- FeHfP (#62), arsenic-on-phosphorus substitution, 1 in 8: r²SCAN electronic density of states near the Fermi level (within about 0.4 eV) 0.623 states/eV per atom
- InAu2 (#36): r2SCAN+SOC electronic density of states near the Fermi level (within about 0.4 eV) 0.295 states/eV per atom
- Co2CsSe2 (#139): PBEsol+SOC electronic density of states near the Fermi level (within about 0.4 eV) 0.966 states/eV per atom
- Zn8Hf3Sc (#156), neutral hafnium vacancy (next to 4 Hf and 12 Zn), 36-atom cell: HSE06 electronic density of states near the Fermi level (within about 0.4 eV) 0.623 states/eV per atom
- Ti2ScSr3O9 (#164), fluorine-on-oxygen substitution (next to 2 Ti), 1 in 18: HSE12s electronic density of states near the Fermi level (within about 0.4 eV) 0.228 states/eV per atom
- GaRu4V2Si (#131): HLE17 electronic density of states near the Fermi level (within about 0.4 eV) 0.618 states/eV per atom, spin polarization ratio near the Fermi energy 65.72 %, maximum site-projected spin moment 1.445 μB
- Cs2HgF5 (P4/mmm): HISS electronic density of states near the Fermi level (within about 0.4 eV) 0.342 states/eV per atom
- AlPd3Sr2Si4 (#115): HSEsol electronic density of states near the Fermi level (within about 0.4 eV) 0.306 states/eV per atom
- AgAuPdSc (#119): HSE06 electronic density of states near the Fermi level (within about 0.4 eV) 0.329 states/eV per atom
- Al6Cu3Co (#156): PBEsol electronic density of states near the Fermi level (within about 0.4 eV) 0.205 states/eV per atom
- PdZn5 (P-62m), neutral Zn vacancy (next to 3 Pd and 9 Zn), 36-atom cell: PBEsol electronic density of states near the Fermi level (within about 0.4 eV) 0.279 states/eV per atom
- Co2RuMo3Si3 (#156): PBEsol electronic density of states near the Fermi level (within about 0.4 eV) 0.578 states/eV per atom